Computed values

compound	space group	system	functional	volume [Å³/atom]
Ba$_{2}$CaSn$_{2}$O$_{7}$	I4/mmm	pressure: 10 GPa	GAM	14.4